DFT results

Compound	Symmetry	System	Theory	Remark	Surface energy [J/m²]
tetragonal LuTaOs<sub>4</sub>Sn<sub>2</sub>	P4/mmm, #123	(100) surface	r2SCAN	-	2.14
GaSe	Pnnm	(110) surface	r2SCAN+rVV10	-	0.40
FeSi	Pm-3m	(221) surface, no spin	r2SCAN	-	2.39
MnCoAs	P-62m	(20-21) surface	r2SCAN	-	1.08
triclinic Tl<sub>2</sub>Re<sub>3</sub>Cl<sub>18</sub>	P1, #1	(1-20) surface	r2SCAN+rVV10	may be polar	0.15
hexagonal MnAl<sub>5</sub>	P-62m, #189	(11-20) surface	r2SCAN	-	1.08
rhombohedral ZrTiMn<sub>4</sub>	R3m, #160	(01-12) surface	r2SCAN	-	2.12
orthorhombic Mn<sub>5</sub>CoGe<sub>2</sub>	Amm2, #38	(011) surface	r2SCAN	-	1.21